DFT results

r²SCAN+rVV10 predicts that a (101) slab of AlZn2CuSe4 (I-42m) has a specific surface energy of 0.7 J/m².
r²SCAN+rVV10 predicts that a film of tetragonal Sn(100) on cubic Ti3AlC(110), lattice match 4 has a work of separation of 3.31 J/m², a shortest interfacial contact distance of 2.79 Å and a V_CPD of 0.791 eV.
r²SCAN+rVV10 with HSE06 band edges predicts that I41/amd Sn(100) on P-3m1 Ba5Ta4O15(0001) (remark: this method failed a lab check: a barrier's change between two metals on one substrate) has an n-type barrier height of 1.31 eV and a p-type barrier height of 3.04 eV.
DFT-r2SCAN predicts that Ir on AlGaAs2(001) has an interfacial energy σ of 0.812 J/m².